Calculated properties

Sc$_{2}$MnCuGe$_{4}$ (Amm2, #38)
functional: PBEsol
volume per atom: 16 Å³ per atom

TiAgAl3 (P3m1), at 10 GPa
functional: LAK
electronic density of states near the Fermi level (within about 0.2 eV): 0.525 states/eV per atom

La$_{2}$AsSe (Fmmm, #69)
functional: r2SCAN+SOC
remark: doubtful: it includes the strain energy of another functional's geometry
formation energy from the elements: -2.1 eV/atom

ZnAlPSe (R3m, #160)
functional: MACE-MPA-0 (machine-learned potential)
volume per atom: 22 Å³ per atom